Calculated properties

Formula, Space group, System, Theory, Remark, Result
Sr2Pt5Ag5, Pmmm, -, HSE, -, density of states within about 0.4 eV of the Fermi energy 0.270 states/eV per atom
Nb5Te, C2/m, "Se substituting for Te, 1 in 4", GGA-PBEsol, -, density of states within about 0.4 eV of the Fermi energy 0.805 states/eV per atom
Cr3Si-type Mo₃Sn, -, "La_Mo defect, 8.33% La-doped", r²SCAN, -, density of states within about 0.4 eV of the Fermi energy 0.571 states/eV per atom
RhCoNi₄Al₆, Pmm2, "Au_Ni defect (site 4 of 4), sublattice concentration 1/8", HSE, -, density of states within about 0.4 eV of the Fermi energy 0.227 states/eV per atom; spin polarisation of the electronic states near the Fermi level -1.02 %; net magnetic moment of the simulation cell (spin only) 5.461 μ_B; maximum spin magnetic moment on a single atom 1.551 μ_B
TbRuGa₃, Pm3̄m, "Cu_Ru defect, sublattice concentration 1/6", HSE, -, density of states within about 0.4 eV of the Fermi energy 0.291 states/eV per atom; spin polarisation of the electronic states near the Fermi level -0.25 %; net magnetic moment of the simulation cell (spin only) 36.56 μ_B; maximum spin magnetic moment on a single atom 6.062 μ_B
Nb, -, "Mn_Nb defect, sublattice concentration 1/54", r2SCAN+rVV10, -, density of states within about 0.4 eV of the Fermi energy 1.303 states/eV per atom
HfCu₂Si₂, I4/mmm, "Pb_Si defect, sublattice concentration 1/10", LDA, -, density of states within about 0.4 eV of the Fermi energy 0.301 states/eV per atom
Cu3Ag3Sn2, Pmm2, -, HSE, -, density of states within about 0.4 eV of the Fermi energy 0.213 states/eV per atom
YCo₄Al, P6̄m2, "Rh_Co defect (6-fold site), sublattice concentration 1/24", GGA-PBEsol, -, density of states within about 0.4 eV of the Fermi energy 1.115 states/eV per atom; spin polarisation of the electronic states near the Fermi level -49.36 %; net magnetic moment of the simulation cell (spin only) 24.27 μ_B; maximum spin magnetic moment on a single atom 1.368 μ_B
PtCoO2, R-3m, "Mg substituting for Pt, 1 in 7", GGA-PBEsol, -, density of states within about 0.4 eV of the Fermi energy 0.204 states/eV per atom
Nb₁₂MoAl₃, Pmmm, -, r²SCAN, -, density of states within about 0.4 eV of the Fermi energy 0.946 states/eV per atom
BaMg2AgGa, I4mm, "Rb substituting for Ba, 1 in 5", GGA-PBEsol, -, density of states within about 0.4 eV of the Fermi energy 0.628 states/eV per atom
Ca3LaSn12, P4/mmm, "neutral La-on-Ca antisite (site 1 of 2), 32-atom cell", GGA-PBEsol, -, density of states within about 0.4 eV of the Fermi energy 0.465 states/eV per atom
WC-type TaN, -, "Cr_Ta defect, sublattice concentration 1/18", GAM, -, density of states within about 0.4 eV of the Fermi energy 0.203 states/eV per atom
InB₄P₅, Cm, "V_P× defect (next to 3 B), supercell of 30 atoms", GGA-PBEsol, -, density of states within about 0.4 eV of the Fermi energy 0.128 states/eV per atom
Cr₄GeC₂P, P6̄m2, -, HSE, -, density of states within about 0.4 eV of the Fermi energy 0.247 states/eV per atom; spin polarisation of the electronic states near the Fermi level -2.29 %; maximum spin magnetic moment on a single atom 2.600 μ_B
TaCo₂Cu, P4/mmm, "Cu_Co× defect, supercell of 32 atoms", HISS, -, density of states within about 0.4 eV of the Fermi energy 0.275 states/eV per atom
Mg₃Ni₂Ga, Fd3̄m, "Si_Ga defect, sublattice concentration 1/4", r²SCAN, -, density of states within about 0.4 eV of the Fermi energy 0.426 states/eV per atom
Co4NiSi5, P4/m, -, MS0, -, density of states within about 0.4 eV of the Fermi energy 0.432 states/eV per atom; spin polarisation of the electronic states near the Fermi level -31.77 %; maximum spin magnetic moment on a single atom 0.587 μ_B
gamma-CuTi-type TiAg, -, "Mg_Ti defect, sublattice concentration 1/16", mBEEF, -, density of states within about 0.4 eV of the Fermi energy 0.545 states/eV per atom
ScRh₂PtB, P2/m, "Ag_Pt defect, sublattice concentration 1/6", OFR2, -, density of states within about 0.4 eV of the Fermi energy 0.305 states/eV per atom
Ba2InTe4, P21/m, "neutral In vacancy, 28-atom cell", r²SCAN, "doubtful: the cells may differ in a second way, such as a distortion that only some of them made, so their differences needn't come from the stated change", density of states within about 0.4 eV of the Fermi energy 0.523 states/eV per atom
Y₃NiSn₅, P31m, "V_Sn× defect (10-fold site), supercell of 27 atoms", r2SCAN+rVV10, -, density of states within about 0.4 eV of the Fermi energy 0.545 states/eV per atom
V₄MoAl, P4/mmm, "Zn_Al defect, sublattice concentration 1/4", GGA-PBEsol, -, density of states within about 0.4 eV of the Fermi energy 0.951 states/eV per atom